Simulation summary

HSE06 hybrid DFT predicts that the complex formed by a substitutional Se atom and a substitutional In atom in diamond cubic Si (charge 0, spin 1/2, about C3v symmetry, nucleus: Si with 3 Si at 2.34 Å and 1 Se at 2.48 Å, with the most spin, mean of 3 alike) (remark: probably depends on the cell's size; the isotropic part lacks core polarization) has a smallest-magnitude principal value of the ²⁹Si hyperfine tensor of -18.3 MHz, a ²⁹Si A-tensor principal component of second-largest magnitude of -18.4 MHz and a silicon-29 hyperfine interaction along the principal axis of strongest coupling of -57.0 MHz.

HSE06 hybrid DFT predicts that Pt replacing Si in 4H-SiC (4H polytype, charge +1, spin 1/2, on the hexagonal site of Si, about Cs symmetry, nucleus: Si with 4 C at 1.87 to 1.90 Å, 3.14 Å from the atom with the most spin) (remark: the isotropic part lacks core polarization) has a smallest-magnitude principal value of the ²⁹Si hyperfine tensor of -19.0 MHz, a ²⁹Si A-tensor principal component of second-largest magnitude of -19.2 MHz and a silicon-29 hyperfine interaction along the principal axis of strongest coupling of -23.7 MHz.